DFT results

When a V_B center in boron nitride (BN) in F4̄3m (charge -2, spin 1/2, about C3v symmetry, nucleus: B with 4 N at 1.48 to 1.61 Å, 4.02 Å from the atom with the most spin, mean of 3 alike) is calculated with r2SCAN on HSE06 geometries (remark: in a test radical the isotropic part was over 25% off the all-electron value), the isotropic ¹¹B hyperfine coupling a is -0.29 MHz and the axial ¹¹B hyperfine coupling b (A∥ = a + 2b) is 0.80 MHz.